DFT results

1. Sr2(NO3)(OH)3 (P-62m, no. 189): derived from the RPA on the volume (on r²SCAN's orbitals) density by the RPA 3.603 g/cm³
2. Ba3In(BO3)3 (R-3): DFT-r2SCAN volume 13.8 Å³/atom
3. BaTe2O6 (Cmcm, no. 63): r²SCAN+rVV10 shear modulus 41 GPa, Young's modulus 107 GPa
4. yavapaiite-type BaGe(PO4)2 (C2/m): r²SCAN0 formation energy -2.63 eV/atom